Calculated properties

r2SCAN meta-GGA predicts that Ti3Pd4In (space group Pmma) has a ρλ figure of merit along the worst transport axis of 23.8 ×10⁻¹⁶ Ω m² and a current spin polarisation P of 6 %.
r2SCAN meta-GGA gives Dy2ZrS5 (space group Pnma) a Dy 5d orbital occupancy per atom of 1.8, a Zr 4d orbital occupancy per atom of 2.6, a S 3p orbital occupancy per atom of 4.7 and a barycentre of the filled part of the S 3p band referenced to the valence band edge Ev of -2.56 eV.
r2SCAN meta-GGA gives Ni4PdAlP (space group P4/mmm) a shear modulus G of 97.0 GPa, a Young's modulus E of 251 GPa, a Poisson's ratio of 0.29, a ρ_calc of 7.97 g/cc, an incompressibility K of 201 GPa and a universal anisotropic index of 0.20.
r2SCAN meta-GGA predicts that Ce2NiSe4 (space group P21/m) has an enthalpy of formation of -1.6 eV per atom.
r2SCAN meta-GGA gives SrSc2Pt2 (space group I4/mmm) (remark: metallic, and in good metals electrons carry most of the heat) a ratio of bulk to shear moduli (K/G) of 3.36, a longitudinal sound velocity of 3.81 km s⁻¹, a transverse acoustic velocity of 1.76 km s⁻¹, a Debye-averaged speed of sound of 1.98 km s⁻¹, a TD of 207 K and a minimum lattice thermal conductivity of 0.50 W/m·K.
r2SCAN meta-GGA gives HoRh2Si2 (space group I4/mmm) an unscreened plasma energy of the conduction electrons of 4.40 eV, a minimum unscreened ħω_p over polarizations of 3.79 eV, a lowest plasmon excitation energy of 17.02 eV, a localized surface plasmon resonance quality factor −ε1/ε2 at 633 nm of 0.15, a percentage of solar radiation absorbed by an opaque slab of 42 % and a daylight transmission at 10 nm thickness of 29 %.
r2SCAN meta-GGA predicts that Ca2RhIr3Ge4 (space group P-4m2) (remark: metallic, and in good metals electrons carry most of the heat) has a ratio of bulk to shear moduli (K/G) of 3.63, a longitudinal sound velocity of 4.50 km s⁻¹, a transverse acoustic velocity of 2.02 km s⁻¹, a Debye-averaged speed of sound of 2.28 km s⁻¹, a TD of 259 K and a minimum lattice thermal conductivity of 0.69 W/m·K.
r2SCAN meta-GGA gives Ta3Zn3N (space group Fd-3m) a C11 of 347 GPa, a C12 of 131 GPa and a C44 of 129 GPa.